At the r2SCAN level, PdNiGeSi (P4mm, tetragonal) ((100)-plane biaxial strain: +1.6%, cell clamped out of plane) shows a density of states within about 0.2 eV of the Fermi energy of 0.291 states/eV per atom.
At the PBE level, CaMg₄Zr (P-6m2, hexagonal) shows a formation energy per atom of 0.07 eV atom⁻¹.